DFT results

Mg-doped polar orthorhombic HfO2 (Pca2₁) with Mg on 3.12% of cation sites and charge-compensating vacancies on 1.56% of O sites, (111) film, -1% biaxial strain, Hf31MgO63 SQS cell, homogeneous polarization switching with polar and spacer layers interchanged | LDA (remark: not checked against measurements) | relative energy of the reversed state (initial state = 0, dopants not redistributed): 24.5 meV per formula unit | c-axis spontaneous polarization, half the polarization change on switching: 55.5 μC cm⁻²